First-principles data

(01-12)-oriented Na₃LiC₂N₄ surface (space group #148)
functional: r²SCAN
γ_surf: 0.41 J/m²

BaSO₃ (space group #160)
functional: r2SCAN, of the electrons alone, at long wavelengths
birefringence δ: 0.062
refractive index: 1.743

MoTiK₂N₄ (space group #29)
functional: HSE
total magnetic moment per atom: 0.00 μB per atom

NaAsSeS (space group #6)
functional: DD-r2SCANH with spin-orbit coupling
DD-r²SCANH direct–fundamental gap difference Eg,dir − Eg: 0.06 eV

SnLa₂H (space group #129)
functional: DFT-LDA
bulk modulus: 60 GPa

AlMgB₄ (space group #191), spin-orbit: if heavy
functional: r²SCAN
phonon-limited resistivity at 300 K along the most conductive direction (r2SCAN, with any spin-orbit correction): 3.29 micro-ohm cm
ρ_max/ρ_min over directions (r2SCAN, SOC-corrected where applicable): 1.58
electron-phonon resistivity at 77 K in the Ziman approximation: 0.09 micro-ohm cm
(1/ρ)(dρ/dT) of the phonon-limited resistivity at 300 K in r2SCAN with any SOC correction: 0.636 % per K
electron transport relaxation time τtr at 300 K (Drude model, r2SCAN, incl. any SOC correction): 33.1 fs
r²SCAN intraband plasma frequency with spin-orbit coupling correction, if any: 6.28 eV

(100)-oriented Ni₃Zn₂O₈ surface (space group #12), ISPIN = 1
functional: r2SCAN+U
E_vac − E_VBM: 6.90 eV

SnGeSeS (space group #11)
functional: r2SCAN+rVV10
ρ: 5.18 g/cc
signed distance to the hull of all other phases (positive above): 26 meV atom⁻¹
cohesive energy: 3.69 eV atom⁻¹

AlAsO₄ (space group #65), temperature: 300
functional: HSE
component of the lattice thermal conductivity tensor along c at 300 K (DFT-HSE06, BTE): 70.04 W/m-K

Sr2ErNbO6 (space group P21/c)
functional: HSE
remark: 4f levels left out
calculated minimum direct band gap: 4.95 eV
calculated fundamental gap including spin–orbit effects: 4.88 eV

(010)-oriented SnIn₂Cu₄ surface (space group #63)
functional: r²SCAN
γ_surf: 0.89 J/m²

VCaP₄O₁₂ (space group #15)
functional: r2SCAN+U
formation energy per atom: -2.63 eV atom⁻¹

CaO₂ (space group #205), gap: G0W0
functional: G₀W₀@r2SCAN
calculated minimum direct G0W0 band gap without excitonic effects: 7.15 eV

Co2Ni (space group Pnma)
functional: r²SCAN
formation energy per atom: -0.01 eV atom⁻¹

D022 Al₃Ti
functional: r²SCAN
average volume per atom: 15.7 Å³ per atom

Rb2GaAlSn4 (space group Cc), temperature: 300
functional: r²SCAN
maximum directional lattice thermal conductivity at 300 K from the Boltzmann transport equation with r2SCAN: 0.62 W/m-K
r2SCAN-BTE orientationally averaged lattice thermal conductivity at 300 K in the isotopically pure limit: 0.53 W/m-K
relative weight of four-phonon processes in the scattering of heat-conducting phonons at 300 K (r2SCAN Boltzmann transport): 19.2 %
phonon mean free path at which the normalized cumulative κL reaches 0.5 (BTE with r2SCAN, T = 300 K): 7.3 nm
lattice thermal conductivity along the a axis at 300 K from the Boltzmann transport equation with r2SCAN: 0.58 W/m-K
κ_lat,b (300 K, BTE, r2SCAN): 0.62 W/m-K